According to r2SCAN+rVV10, an F atom (bonded to Si and Ti of the surface) of reacted SF4 (split into S (on Si and Ti), 3 × F (on Ti) and F (on Si and Ti)) on clean C54 TiSi2(001) surface (coverage 0.64 × 10¹⁴ cm⁻²) (remark: the thin slab distorts; the surface is metastable, as it has a lower form; other products may be lower) has a bond length between adsorbate F and surface Si of 1.75 Å, a bond length between adsorbate F and surface Ti of 2.29 Å and a perpendicular height above the outermost heavy atom of the adsorbate-free substrate of 1.4 Å.
At the r2SCAN+rVV10 level, an F atom (in F3Si; bonded to Si, and to Si of the surface) of reacted SiF4 (split into F3Si (on N and Si) and F (on Si)) on β-Si3N4 (0001) surface without adsorbates (coverage 0.67 × 10¹⁴ cm⁻²) (remark: the surface is metastable, as it has a lower form; other products may be lower) shows a r(F-Si) of 1.68 Å, a bond length between adsorbate F and surface Si of 1.84 Å and a perpendicular height above the outermost heavy atom of the adsorbate-free substrate of 1.1 Å.
According to DFT-r2SCAN, a F dopant on a C site neighboring a vanadium dopant on a Si site in 4H-silicon carbide (4H polytype, charge state +3, point group Cs) has a shortest F–Si bond length at the defect of 1.830 Å and a net integrated spin magnetization of 1 μB.